Calculated properties

Compound  Space group  Theory  Calculated VBM–CBM gap [eV]
orthorhombic La$_{3}$ScGe$_{3}$ (lanthanum scandium germanide)  Pnma  DFT (r2SCAN)  0.00
Sn2SiO4  P2  r2SCAN+rVV10  0.21
monoclinic Ag$_{2}$ScCl$_{7}$ (silver scandium chloride)  C2/c  r2SCAN+rVV10  0.44
Ba5TeS4  R-3m  hybrid DFT (HSE06)  1.99
orthorhombic InNbF$_{8}$ (indium niobium fluoride)  Cmmm  r2SCAN+rVV10  3.70
Y6O6Te2ClF  R3m  r2SCAN+rVV10  0.67
monoclinic Y$_{5}$Sb$_{3}$O$_{14}$  Pm  hybrid DFT (HSE06)  3.76
tetragonal CaVO$_{3}$ (calcium vanadium oxide)  P4mm  hybrid DFT (HSE06)  2.59
hexagonal strontium carbonate  P6$_{3}$/m  DFT (r2SCAN)  4.77
tetragonal PtSi$_{2}$O$_{6}$  I4/mmm  DFT (r2SCAN)  0.00
Li3Y2InF12  P2/c  G0W0 with spin-orbit coupling  9.17
SrCa2RuH8  P-3m1  DFT (r2SCAN)  2.61